Cu3Au-type MgPt3 by revTPSS → magnetic moment per atom 0.00 μ_B/atom